Computed values

## BeZn3S2Te2 [Amm2]
DFT-PBEsol results
hole effective mass (harmonic mean over directions): 0.303 m₀
Hill-averaged shear modulus GH: 31.20 GPa
aggregate Young's modulus Y (VRH): 80.49 GPa
highest phonon frequency at q = 0 for the cell used in the calculation: 460.6 cm-1
polycrystalline Poisson's ratio ν (Hill average): 0.290
isotropic aggregate VP: 4.606 km/s